Computed values

Crystal & Space group & System & Functional & Remark & Result \\
\hline
NbTi$_2$C$_2$N & I4mm & neutral Ti vacancy (V$_{Ti}$) (next to 5 C and 1 N), 30-atom cell & BEEF-vdW & - & average DOS within approximately ±0.4 eV of the Fermi level 0.303 states/eV per atom \\
CuPt$_2$Y$_3$Mg$_3$ & P31m & neutral Mg on the Y site (Mg$_{Y}$), 27-atom cell & r2SCAN & - & average DOS within approximately ±0.4 eV of the Fermi level 0.648 states/eV per atom \\
PtPd4Se8 & R-3m & Mo substituting for Pd (site 1 of 2), 25% Mo & r2SCAN+SOC & - & average DOS within approximately ±0.4 eV of the Fermi level 0.522 states/eV per atom \\
Al$_4$PtRu & R-3m & - & HSE03 & - & average DOS within approximately ±0.4 eV of the Fermi level 0.402 states/eV per atom \\
Zr$_3$Sc$_5$N$_8$ & R-3m & O replacing N (O$_{N}$) (next to 3 Sc and 3 Zr), 1 in 16 & r2SCAN & - & average DOS within approximately ±0.4 eV of the Fermi level 0.215 states/eV per atom \\
PtMg$_4$Si$_2$ & R-3m & Al replacing Pt (Al$_{Pt}$), 1 in 4 & MS-B86bl & - & average DOS within approximately ±0.4 eV of the Fermi level 0.279 states/eV per atom \\
CoRuSrAs$_2$ & I-4m2 & - & r2SCAN & - & average DOS within approximately ±0.4 eV of the Fermi level 0.411 states/eV per atom \\
NbTiSi & Ima2 & - & LDA & - & average DOS within approximately ±0.4 eV of the Fermi level 0.666 states/eV per atom \\
Sc9Ga3O2 & P-3m1 & Pb substituting for Ga (site 2 of 2), 1 in 6 & HSE03 & - & average DOS within approximately ±0.4 eV of the Fermi level 0.783 states/eV per atom \\
NiCoV$_2$Si$_2$ & R-3m & neutral vanadium on the Ni site, 24-atom cell & SOGGA11 & - & average DOS within approximately ±0.4 eV of the Fermi level 0.912 states/eV per atom; total spin moment per cell 0.001 μ_B; largest on-site spin moment 0.000 μ_B \\
W$_2$NbTa & F-43m & Pb replacing Nb (Pb$_{Nb}$), 1 in 8 & MS0 & doubtful & average DOS within approximately ±0.4 eV of the Fermi level 0.681 states/eV per atom \\
L12 InNi$_3$ & - & Ru replacing In (Ru$_{In}$), 25% Ru & MVS & - & average DOS within approximately ±0.4 eV of the Fermi level 0.853 states/eV per atom; spin polarisation near the Fermi level -48.96 %; total spin moment per cell 6.855 μ_B; largest on-site spin moment 1.526 μ_B \\
Ta$_2$Si & I4/mcm & - & HISS & - & average DOS within approximately ±0.4 eV of the Fermi level 0.400 states/eV per atom \\
AlB2-type ZrB$_2$ & P6/mmm & - & PBEsol & - & average DOS within approximately ±0.4 eV of the Fermi level 0.093 states/eV per atom \\
CuSr$_2$O$_2$ClBr & I4mm & K replacing Sr (K$_{Sr}$) (site 1 of 2), 1 in 10 & r2SCAN & - & average DOS within approximately ±0.4 eV of the Fermi level 0.154 states/eV per atom \\
CuGdO$_3$ & R-3c & Zn replacing Cu (Zn$_{Cu}$), 1 in 8 & PBEsol & - & average DOS within approximately ±0.4 eV of the Fermi level 0.273 states/eV per atom; spin polarisation near the Fermi level -3.50 %; total spin moment per cell 55.3 μ_B; largest on-site spin moment 6.860 μ_B \\